| Formula | System | Theory | Remark | Average polar displacement of Hf along a [Å] | Polar displacement parallel to b averaged over hafnium sites [Å] | c component of the average Hf polar displacement [Å] | P_ionic from formal oxidation states [μC/cm2] |
|---|---|---|---|---|---|---|---|
| SrHfO3 (perovskite, 8 f.u. cell, 1 Zn in place of Hf, 2 La in place of Sr) | lowest arrangement found, stress-free, space group P1, pseudocubic axes a ≤ b ≤ c | r²SCAN+rVV10 | not checked against measurements; includes local shifts around the defects | 0.003 | 0.008 | 0.009 | 4.1 |